A tellurium interstitial in VTe4 (P4/mcc) was studied in r2SCAN+rVV10, where its binding energy of one added Te atom equals -0.80 eV, its volume that one added Te atom takes up equals 20.9 Å³ and its change of the cell's net moment with one Te atom added equals 0.00 μB.